| compound | space group | theory | result |
|---|---|---|---|
| orthorhombic CeFeH₅ | Immm | r2SCAN | net magnetic moment μ 0.05 μ_B/atom |
| AgBiSe2 | R-3m | r2SCAN+rVV10 | V_zz(Se) 6.54 ×10²¹ V/m²; asymmetry parameter η of the Se EFG tensor 0.00 |